Calculated properties

DLPNO-CCSD(T)/CBS//B3LYP-D4 plus ωB97M-V/SMD solvation predicts that Si–C bond cleavage by aqueous F⁻ in the low-k organosilicate cluster model Si(CH3)(OH)2-CH3 (3 additional explicit waters, 1 M etchant, alternative (not the lowest) path, dissociative mechanism) (remark: this method missed its lab check; rough, as a constrained structure stands in for a saddle) has an overall free-energy barrier ΔG‡ (25 °C, largest climb from the reactants or any earlier minimum) of 213.8 kJ/mol. PBEsol on r²SCAN geometries predicts that Mo-site Bi (Bi_Mo) in MoN [Pnma] (remark: not checked against measurements; the perfect host can distort, which makes this less sure) has a dissolution energy of Bi with elemental bulk Bi and Mo as reference states of 5.95 eV.